rhombohedral Al4C3, temperature: 300, grain: 50, mass of: C, mass: 3.0 by Boltzmann equation in r2SCAN, with C's mass set to 3 -> relative coherence contribution to the lattice thermal conductivity at 300 K (BTE, r2SCAN, one element's mass changed) 0.48 %, four-phonon contribution to the total scattering rate of heat-carrying phonons at 300 K with one element's mass modified (BTE, r2SCAN) 5.0 %, phonon mean free path at 50% cumulative lattice thermal conductivity at 300 K (BTE, r2SCAN, one element's mass changed) 78.3 nm, a-axis lattice thermal conductivity κ_lat at 300 K with mass substitution on one element (r2SCAN, phonon BTE) 48.76 W/(m K), r2SCAN lattice thermal conductivity κ_lat in the b direction at 300 K from the Boltzmann transport equation with one element's mass altered 48.76 W/(m K), r²SCAN Boltzmann transport lattice thermal conductivity κ_lat along c at 300 K with an artificial mass for one element 45.57 W/(m K)